Calculated properties

Compound; Symmetry; Theory; Result
In4As2PSb; I-4; PET-OMAD-S+D3(BJ) (machine-learned potential); "shear modulus (Hill average) 24.54 GPa; Young's modulus (Hill average) 64.34 GPa; elastic constant C11 77.45 GPa; elastic constant C12 46.98 GPa; elastic constant C13 46.09 GPa; elastic constant C33 77.04 GPa"
TiPdPb; F-43m; PET-OMAD-S (machine-learned potential); "shear modulus (Hill average) 39.41 GPa; Young's modulus (Hill average) 105.7 GPa; elastic constant C11 152.8 GPa; elastic constant C12 89.41 GPa; elastic constant C44 45.59 GPa; Poisson's ratio (Hill average) 0.341"